First-principles data

- reaction Rh(EtCp)(cod)* → Rh(EtCp)* + cod* on Rh(211) precovered with 1.1 (EtCp) per nm², 1.78 nm² cell, cod: 1,5-cyclooctadiene: r2SCAN+rVV10//rev-vdW-DF2 (remark: the same calculation in rev-vdW-DF2 missed its lab check on clean surfaces' barriers; an adsorbate's ring lies on the surface, and has nearly left its metal; DFT didn't follow the whole path; the slab's lower magnetic state isn't used) activation barrier relative to the adsorbed reactant 0.02 eV
- Sc-doped polar orthorhombic ZrO2 (Pca2₁) with Sc on 12.5% of cation sites and charge-compensating vacancies on 3.12% of O sites, (001) layer, 0% biaxial strain, one quasi-random Zr28Sc4O62 structure, lowest polarization-inversion path found with no constraint on the path, 32 formula units: DFT-PBEsol (remark: not checked against measurements) energy barrier to polarisation reversal, ΔE_b 10.4 meV per formula unit